Computed values

We ran PBE0-D3(BJ) on gaseous BCl2(SMe) and found that its permanent electric dipole moment is 2.26 D, its E_HOMO is -7.77 eV, its calculated ε_LUMO − ε_HOMO is 6.55 eV, its zero point energy is 120.8 kJ/mol, its S°_298 is 346 J/(mol K) and its wavenumber of the strongest IR-active mode in the harmonic approximation is 941 cm-1.
When the gas-phase ion-pair dissociation e⁻ + OAc → CH₃CO⁺ + O⁻ + e⁻ (parent molecule: the neutral radical of the acetato ligand) is calculated with CCSD(T)//ωB97X-D3(BJ) (remark: not checked against measurements), the thermodynamic threshold energy at 0 K is 9.85 eV.
We ran GGA-PBEsol on gadolinium and tantalum co-doped HfO₂, monoclinic P21/c polymorph, 3.12% and 3.12% of cation sites respectively (stress-free, one quasi-random Hf30GdTaO64 cell) and found that its mean strain-clamped static permittivity, electronic plus ionic is 18.6, its smallest eigenvalue of the static ε_r tensor at zero strain change is 15.1, its intermediate principal static κ at fixed strain is 19.3 and its largest principal static dielectric constant at fixed strain is 21.3.
We ran PBEsol ΔSCF on r2SCAN+rVV10 geometries on a surface Ru atom (bonded to 9 Ru, and to C of the adsorbate; level with the adsorbate-free surface's top heavy atom; one of 3 alike) beside reacted ZnMe2 (split into CH3Zn (on Ru) and CH3 (on Ru)) on clean (0001) surface of ruthenium (coverage 0.99 per nm²) (remark: its lab check passed, but had no case like this; other products may be lower) and found that its Fermi-referenced Ru 3d5/2 XPS binding energy calibrated to a single measured peak is 279.81 eV and its E_B(Ru 3d5/2) − E_B(substrate Ru 3d5/2) is -0.19 eV.
We ran harmonic transition-state theory on rev-vdW-DF2 on the reaction Mo(C6H6)2* → Mo(cyclo[CCHCHCHCHCH])(C6H6)* + H* on Mo(110) precovered with 1.7 C6H6 per nm² (1.75 nm² cell) (remark: this method missed its lab check on clean surfaces' barriers; may be too fast, as any rise to the separated fragments isn't counted) and found that its log10 of the rate constant of the forward reaction in s⁻¹ at 200 °C is 6.9, its log10 of the rate constant of the forward reaction in s⁻¹ at 300 °C is 7.9 and its log10 of the rate constant of the forward reaction in s⁻¹ at 400 °C is 8.7.
When Ni(111) with adsorbed HCHO is calculated with optB88-vdW//rev-vdW-DF2 (remark: the same calculation in rev-vdW-DF2 missed its lab check), the adsorption energy E_ads (negative = bound) is -1.02 eV and the formation energy (gas-phase references: CH₄, H₂O, H₂) is 1.25 eV.
We ran scalar-relativistic LDA on a single gas-phase pair of neutral B and Pt atoms (lowest electronic state found, spin-unrestricted) (remark: unlike r2SCAN's) and found that its net number of unpaired electrons at 0.2 Å is 1 and its net number of unpaired electrons at 0.25 Å is 1.
When the gas-phase reaction SnMe2Cl2 → SnMeCl2 + Me is calculated with a collision-limit estimate on CCSD(T)//PBE0-D3(BJ) (remark: not checked against measurements), the log10 k_∞ (s⁻¹), upper bound, 200 °C is -13.2, the log10 k_∞ (s⁻¹), upper bound, 300 °C is -7.7 and the log10 k_∞ (s⁻¹), upper bound, 400 °C is -3.8.
When GaN (space group P6_3mc) doped with 9.2×10²⁰ cm⁻³ of Se replacing 2.08% of the N atoms (periodic array of neutral dopants, at the undoped r2SCAN lattice, no spin-orbit coupling) is calculated with HSE06 on r2SCAN geometries (remark: this method missed its lab check), the E_F − E_V is 4.267 eV, the energy upshift ΔE of the fundamental absorption edge is 1.236 eV, the optical effective mass of electrons m*_opt is 0.404 m_0 and the ω_p (unscreened) is 1.77 eV.
We ran a mean-field microkinetic model on RPBE//rev-vdW-DF2 (worse than guessing on published processes) on the Rh(acac)3/(CH₃)₃CNH₂ thermal ALD process for Rh on Rh(111) (doses: 10 Pa for 2 s then 100 Pa for 10 s, with 5 s purges, acac: acetylacetonate) (remark: this model missed its lab check; the model has no sink for the precursor's carbon, so any that stays limits growth; no growth of Rh; that may be false, as this functional puts deposition too far uphill) and found that its net number of Rh atoms deposited per unit area per cycle at 100 °C is 0.00 atoms/nm², its net number of Rh atoms deposited per unit area per cycle at 200 °C is 0.00 atoms/nm² and its net number of Rh atoms deposited per unit area per cycle at 300 °C is 0.00 atoms/nm².
When the process e⁻ + GeH(CF₃) → GeH⁻ + CF₃ (DEA, gas phase) is calculated with r2SCAN-D4//ωB97X-D3(BJ) (remark: not checked against measurements), the thermodynamic threshold energy at 0 K is 1.15 eV.
When the reaction Zn* + 2 F* + CF3COOH(g) → Zn vacancy + ZnF(CF3COO)(g) + HF(g) at a top Zn atom (originally bonded to 4 F and 1 O) on fluorinated wz-ZnO(101̄0), 11.9 F nm⁻² (1.34 nm² cell) is calculated with RPBE//r2SCAN+rVV10 (remark: r2SCAN+rVV10 missed its lab check on which materials etch; the surface is metastable, as it has a lower form), the net reaction energy per atom removed is 1.42 eV.
When gaseous GeH2(SMe2)⁻ (doublet, in loosely held pieces, anion of: (dimethyl sulfide)dihydridogermanium) is calculated with ωB97X-D3(BJ), the zero-point energy is 2.394 eV.
We ran transition-state theory on ωB97M-V//r2SCAN+rVV10 on the reaction O-H* + Hf(NMe2)4 → O-Hf(NMe2)3* + HNMe2 (Hf(NMe2)4 = tetrakis(dimethylamido)hafnium) at a full inhibitor layer of hexamethyldisilazane (bound by SiMe3(NHSiMe3) + H* → SiC3H9* + SiC3H11N; 2.5 per nm²) on amorphous HfO2 with 6.7 OH per nm² (1.19 nm² cell, gas at 10 Pa) (remark: not checked against measurements; a surface atom is drawn up, over an unknown barrier; one patch of a glass that a learned potential made; the top may be a constrained point on the way into the layer; with estimated vibrations) and found that its log10 of the backward rate constant (s⁻¹) at 250 °C is 3.4.
When Hf on In's site next to Zn on Ga's site in InGaZnO4 in P2/m (Ga and Zn ordered in rows, charge 0, on the In site with 6 O at 2.17 to 2.23 Å, atom: Zn with 5 O at 1.99 to 2.15 Å, part of the defect) is calculated with r²SCAN, the ground-state q_Bader(Zn) is 1.34 e and the defect-induced change in the Bader charge on zinc is 0.01 e.
We ran LDA on r2SCAN geometries on the double-layer Shockley stacking fault (6,2) on the (0001) basal plane of hexagonal SiC (silicon carbide) in P6₃mc (4H polytype, Zhdanov numbers counted towards the Si face, under 2% tensile biaxial strain in the plane) (remark: not checked against measurements) and found that its planar fault energy is -2.9 mJ/m².
When a C_O center in beta-gallium(III) oxide (in its lowest form at each charge) is calculated with r²SCAN (remark: not checked against measurements), the defect relaxation volume for q = 0 is 5.8 Å³, the biaxial strain coefficient of the formation energy, (001) plane, tensile strain positive, charge state q = 0 is -243 meV/% and the strain derivative of the defect formation energy under uniaxial tension along [100], charge state 0 is -100 meV/%.
When an isolated pair of neutral Ga and Cd atoms (lowest electronic state found, relative to the separate atoms) is calculated with scalar-relativistic CCSD(T) (remark: not checked against measurements), the interatomic potential at 0.8 Å is 428.1 eV, the interatomic potential at 0.9 Å is 271.8 eV, the interatomic potential at 1 Å is 172.4 eV, the interatomic potential at 1.1 Å is 107.7 eV, the interatomic potential at 1.2 Å is 68.00 eV and the interatomic potential at 1.3 Å is 43.64 eV.
When the bimolecular oxidative-addition reaction between RhCl(PF₃)(g) and HI(g) producing RhHClI(PF₃)(g) is calculated with PBE0-D3(BJ)//ωB97X-D3(BJ) (remark: the same calculation in ωB97M-V missed its lab check on transition metals' reaction enthalpies), the enthalpy change of the reaction at 298 K is -162.3 kJ/mol.
We ran HSE on a Sn_Si center in orthorhombic Si₂N₂O (disilicon dinitride oxide) in Cmc2₁ (net spin 1 μB at charge -1 and 0 μB at charge -2) (remark: one charge is never the lowest (negative U)) and found that its charge-state transition level (1−/2−) referenced to the VBM is 4.41 eV and its charge-state transition level (1−/2−) under the CBM is 2.18 eV.
We ran HSE06 on r2SCAN geometries on a Zn atom (neighbours O at 1.91, 1.98 and 2.11 Å; nearest metal Ga at 3.05 Å; 2.01 Å from the defect) at an O vacancy (charge +1; the missing O was bonded to 1 Ga and 2 Zn; nearest metals Ga at 1.7 Å, Zn at 2.0 Å, Zn at 2.3 Å, Ga at 3.2 Å and Ga at 3.5 Å) in amorphous oxide of Ga and Zn in the atomic ratio 1:2 (remark: a learned potential made the glass; this form is never the stable one in HSE06) and found that its integrated s spin density within the atom's PAW sphere is 0.029 electrons, its n_p↑ − n_p↓ within the atomic PAW sphere is 0.028 electrons and its d contribution to the atomic spin moment inside the PAW sphere is 0.008 electrons.
When Al diffusing interstitially in tetragonal Ti₂N (dititanium nitride) in P4₂/mnm is calculated with r²SCAN, the local magnetic moment on Al in the transition state is 0.0 Bohr magnetons, the V_rel (saddle point) is 13.0 Å³, the minimum Al-Ti distance at the transition state is 2.25 angstrom and the minimum Al-N distance at the transition state is 2.47 angstrom.
When atomic H adsorbed on bare C54-TiSi2(001) (coverage 0.64 per nm²) is calculated with r2SCAN+rVV10 (remark: not checked against measurements; the thin slab distorts; the surface is metastable, as it has a lower form), the adsorption energy (negative if bound) is -2.59 eV and the adsorption energy relative to ½ H₂ is -0.25 eV.
When the aqueous cleavage of the Si-Si bond of SiF-Si across the dimer of a nine-atom cage cut from Si(100) and capped with H (a cluster model of silicon) by F⁻ (3 further explicit waters, etchant at 1 mol/L, associative path) is calculated with ωB97M-V/C-PCM//B3LYP-D4 (remark: this method missed its lab check), the ΔG of the reactant complex vs. separated reactants (25 °C) is 40.5 kJ/mol, the relative Gibbs energy of intermediate 1 (adduct, 25 °C, separated reactants = 0) is 14.6 kJ/mol, the Gibbs free energy of the second intermediate (bond cleaved, new group on the central atom) relative to the separated reactants at 25 °C is 20.6 kJ/mol, the free energy of the third intermediate, with the bond cleaved and a new group attached to the centre, with respect to the isolated reactants at 25 °C is 17.0 kJ/mol, the Gibbs free energy of the fourth transition state (H transfer) relative to the separated reactants at 25 °C is 31.2 kJ/mol and the relative free energy of the product complex (PC) at 25 °C, with the sum of the isolated reactants set to zero is -99.8 kJ/mol.
When I in place of one Si atom 4.2 Å below the Ru/Si-terminated CsCl-type RuSi(110) surface is calculated with r2SCAN+rVV10 on rescaled rev-vdW-DF2 geometries (remark: the same calculation in rev-vdW-DF2 missed its lab check on pure metals), the I_Si defect formation energy with chemical potentials fixed by gas-phase HI minus ½ H₂ for I and the elemental solid for Si is 5.80 eV.
When a parallel heterobilayer of SnSe₂ on GaSe with AbbA CaB stacking (sites lettered from the bottom, anions in capitals, strained to a common lattice) is calculated with optB86b-vdW (remark: not checked against measurements; sensitive to the choice of valence shells), the energy measured from the AbbA BcA stacking sequence is 5.35 meV per unit cell and the vertical separation between the closest atomic planes of neighboring layers is 3.136 angstrom.
When a single gas-phase pair of neutral Ca and Y atoms (lowest electronic state found, relative to the separate atoms) is calculated with scalar-relativistic CCSD(T) (remark: not checked against measurements), the interatomic potential at 0.9 Å is 210.1 eV, the interatomic potential at 1 Å is 138.7 eV, the interatomic potential at 1.1 Å is 94.21 eV, the interatomic potential at 1.2 Å is 64.97 eV, the interatomic potential at 1.3 Å is 45.30 eV and the interatomic potential at 1.4 Å is 31.86 eV.
We ran rev-vdW-DF2 on Sn_5 cluster on hydroxylated α-Al₂O₃(0001) with 15.3 bridging OH groups per nm² (unreacted with the surface) (remark: the same calculation in r2SCAN+rVV10 missed its lab check; may include a change of the surface itself; the flat form isn't level) and found that its energy of the heaped or upright form less the flat-lying form is -0.49 eV.
We ran r2SCAN+rVV10//rev-vdW-DF2 on Pt(cod) adsorbed on Si-terminated PtSi(011) (axes b < a < c) (cod: 1,5-cyclooctadiene) (remark: the same calculation in rev-vdW-DF2 missed its lab check) and found that its formation energy w.r.t. Pt(s) + CH₄(g) + H₂(g) is 6.84 eV.
We ran ωB97M-V//ωB97X-D3(BJ) on the gas-phase dissociation As(OMe)⁺ → As⁺ + OCH3 (remark: not checked against measurements; an atom's spin-orbit lowering may be too small) and found that its fragmentation energy at 0 K is 4.36 eV.
When polar orthorhombic (Pca21) HfO2 with Ba on 6.25% of the cation sites and Mo on 6.25% of the cation sites (stress-free, one quasi-random Hf28Ba2Mo2O64 cell, single domain, axis 1 the long one and 3 along the polarization as counted from fluorite) is calculated with DFT-LDA (remark: not checked against measurements; uncertain, as one strain is very soft), the d33 is -4.2 pm/V, the d31 is -4.9 pm/V, the d32 is -0.2 pm/V, the d15 is -2.2 pm/V and the d24 is 10.7 pm/V.
When wurtzite AlN with Ca on 8.33% of the cation sites and Zr on 8.33% of the cation sites ((0001) film at +1% biaxial strain, one quasi-random Al40Ca4Zr4N48 cell) is calculated with r²SCAN (remark: the same calculation in HSE06 missed its lab check), the calculated VBM–CBM gap (counting any defect levels) is 2.64 eV.